1. (Ca,Nb)-codoped HfO2 in the non-polar Pbcn phase, with Ca on 3.12% and Nb on 6.25% of cation sites, fully relaxed, single Hf29Nb2CaO64 SQS: r2SCAN meta-GGA (remark: not checked against measurements) energy relative to the polar Pca21 phase 18.9 meV per formula unit
2. tetragonal (P42/nmc) phase of Hf0.5Zr0.5O2 with cation-site Y on 6.25% of cation sites and anion-site H on 3.12% of anion sites, fully relaxed, single Hf15Zr15Y2O62H2 SQS: r2SCAN+rVV10 (remark: this method missed its lab check) energy relative to the polar Pca21 phase 40.0 meV per formula unit
3. magnesium and tantalum co-doped ZrO2, antipolar orthorhombic phase (Pbca), at 6.25% and 12.5% of cation sites, respectively, fully relaxed, single Zr26Ta4Mg2O64 SQS: DFT-LDA (remark: not checked against measurements) energy relative to the polar Pca21 phase -8.4 meV per formula unit
4. tetragonal P42/nmc HfO2 with Al and Mo substituting 12.5% and 6.25% of the cations, respectively, fully relaxed, single Hf26Al4Mo2O64 SQS: DFT-LDA (remark: the same calculation in r2SCAN+rVV10 missed its lab check; the tetragonal cell is distorted, and is tetragonal only on average) energy relative to the polar Pca21 phase -37.7 meV per formula unit